First-principles data

Q: What does r2SCAN meta-GGA give for a Ga atom (bonded to 4 O; 3.84 Å from the defect) at an O vacancy holding two H (charge +2; as one H on metal and a hydroxyl; the missing O was bonded to 2 In and 2 Ga; nearest metals Ga at 1.8 Å, Ga at 2.2 Å, In at 2.4 Å, In at 2.5 Å and Zn at 3.5 Å) in amorphous mixed oxide of indium, gallium and zinc in the atomic proportions 4:2:3 (remark: not checked against measurements; a learned potential made the glass; without the cell's charged background, about 0.2 eV higher per unit of positive charge; with the core hole its sign may differ)?
A: The initial-state Ga 1s core-level binding energy shift relative to the Ga average in the defect-free film is -0.11 eV and the Ga 1s binding energy shift in the initial-state approximation, relative to the same atom without the defect is 0.10 eV.

Q: What does r²SCAN+rVV10 give for epitaxial Au strained to the in-plane lattice of Mo(100) (1 ML coverage) (remark: the slab's magnetism may be an artefact)?
A: The vacuum level relative to the Fermi level is 4.98 eV, the minimum first-layer–substrate Mo distance is 2.84 angstrom, the net atomic charge from Bader analysis, per first-layer atom is -0.49 e, the unsigned Hirshfeld spin moment per atom in the outermost layer is 0.02 Bohr magnetons and the surface-layer d-band centre with respect to the Fermi level is -3.93 eV.

Task: estimate the r²SCAN+rVV10 result for rock salt AlN with Mg on 12.5% of the cation sites and Zr on 12.5% of the cation sites (stress-free, one quasi-random Al36Mg6Zr6N48 cell).
Answer: ECN(Al) 5.8, average bond distance of Al to its bonded neighbors 2.049 angstrom, ECN(Zr) 5.9, average bond distance of Zr to its bonded neighbors 2.153 angstrom, ECN(Mg) 5.8 and average bond distance of Mg to its bonded neighbors 2.142 angstrom

Task: estimate the HSE06 hybrid DFT result for an O vacancy near the interface of SiO2 on the polar faces of GaN (3.0 Å into the amorphous SiO2 from interface 1, the Ga face, (0001), of GaN against SiO2, total charge 0, reaction: Si-Si + H2 → Si-H + H-Si) (remark: one path at one site in one model; may include a change elsewhere in the stack; not checked against measurements).
Answer: E_a (forward) 2.64 eV, E_TS − E_FS 2.73 eV and ΔE = E_final − E_initial -0.09 eV

Q: What does HSE06-D3(BJ)//r²SCAN+rVV10 give for an inhibitor layer of CF3C2H4SH (bound by CF3C2H4SH + OH* → C3H4SF3* + H2O) on a-SiO₂ with a surface OH coverage of 4.1 per nm² (slab cell with a surface area of 1.45 nm²) (remark: r2SCAN+rVV10 missed its lab check on layers' densities and losses; one patch of a glass that a learned potential made; the full layer is unfavourable at 200 °C and 100 Pa; the slab has a lower form; this layer may not form)?
A: The number of molecules per unit area at saturation (until sites run out or further molecules gain over 0.6 eV less than the first) is 3.4 molecules per nm².

Task: estimate the rev-vdW-DF2 on r²SCAN+rVV10 geometries result for individual Sb atom on a free-standing 1H-WSe₂ monolayer in which O occupies one Se site of the upper Se plane (remark: not checked against measurements; assumes that the spin changes freely).
Answer: through-sheet diffusion barrier from above, starting at the landing site 5.04 eV and penetration barrier from below, relative to the landing site 4.90 eV

Task: estimate the r2SCAN meta-GGA result for Si-doped wurtzite GaN with Si on 6.25% of cation sites and charge-compensating vacancies on 2.08% of cation sites (unstressed, disorder represented by a single Ga₄₄Si₃N₄₈ quasirandom cell) (remark: the same calculation in r2SCAN+rVV10 missed its lab check).
Answer: basal-plane high-frequency permittivity ε_∞,11, 3 ∥ c 5.28 and high-frequency dielectric constant parallel to the c axis 5.44

Task: estimate the scalar-relativistic MP2 result for an isolated neutral P–Cs atom pair (lowest electronic state found, head-on collision, vs. center-of-mass energy) (remark: not checked against measurements).
Answer: apsis of the collision at 1 eV 2.244 angstrom, apsis of the collision at 3 eV 1.989 angstrom, apsis of the collision at 10 eV 1.710 angstrom, apsis of the collision at 30 eV 1.445 angstrom, apsis of the collision at 100 eV 1.133 angstrom and apsis of the collision at 300 eV 0.835 angstrom

Task: estimate the rev-vdW-DF2 result for Ir(MeCp)(chd) adsorbed on Ir(111) precovered with 5.0 O per nm² (1.61 nm² cell, chd: 1,3-cyclohexadiene) (remark: this method missed its lab check on clean surfaces).
Answer: adsorbate binding energy (negative = attractive) -1.38 eV and change in E_ads with respect to the pristine surface (positive = less strongly bound) -0.20 eV

Task: estimate the r2SCAN meta-GGA result for an In atom (bonded to 4 O and 1 H; to 5 O without the defect; 2.34 Å from the defect) at an O vacancy holding one H (charge +1; as H on metal; the missing O was bonded to 1 In, 1 Ga and 1 Zn; nearest metals Ga at 1.7 Å, Zn at 2.1 Å, In at 2.3 Å, Zn at 2.8 Å and Zn at 3.0 Å) in non-crystalline InGaZnO₄ (remark: such values missed their lab check, which had only other elements; a learned potential made the glass; the sign means little, as η is near 1).
Answer: ¹¹⁵In nuclear quadrupole coupling constant (C_Q) -362 MHz and electric field gradient asymmetry parameter 0.95

Task: estimate the r2SCAN meta-GGA result for an intrinsic (111) stacking fault in compositionally disordered zinc-blende In₀.₅Ga₀.₅P (without solute segregation) (remark: this method missed its lab check).
Answer: areal fault energy 27.3 mJ/m²

Q: What does rev-vdW-DF2 give for SiCl* + H* → HCl* + Si* on Mo₅Si₃ (110), Si-terminated surface (remark: not checked against measurements)?
A: The Δ_rE for separately adsorbed species is 1.77 eV.

Q: What does r²SCAN with HSE06 band edges give for Sb on C's site in C (space group Fd-3m) (with the pure elements as reservoirs) (remark: not converged with the cell's size; not checked against measurements)?
A: The formation energy with the Fermi level at midgap is 14.92 eV and the preferred defect charge q with the electron chemical potential at mid-gap is 1 e.

Task: estimate the rev-vdW-DF2 result for O3 adsorbed on bare Co(0001) (coverage 1.19 per nm², intact) (remark: the same calculation in r2SCAN+rVV10 missed its lab check; at best metastable, as a reacted form is lower in r2SCAN+rVV10).
Answer: electronic adsorption energy ΔE_ads, exothermic negative -2.76 eV

Task: estimate the RPBE on PBEsol geometries result for Pd substituting for Ru at an ⟨a⟩-type edge dislocation on the prismatic plane in Ru (space group P6₃/mmc) (1/3⟨11-20⟩(11̄00) slip system, line direction ξ = [0001], 1 defect per 8.5 Å of line length) (remark: the same calculation in r2SCAN missed its lab check in other metals).
Answer: defect–dislocation binding energy, positive for attraction 0.86 eV

Task: estimate the BEEF-vdW on rev-vdW-DF2 geometries result for an ordered monolayer of the phosphonic acid C12H11O3P (R-PO(OH)2 → RPO3H* + ½ H2, R = biphenyl-4-yl) on bare Cu(111) (4.55 molecules per nm², 2 per cell) (remark: not checked against measurements).
Answer: ΔE_rxn per molecule (vs uncoated surface + gas, negative if favourable) -1.25 eV and work function of the bare surface 4.99 eV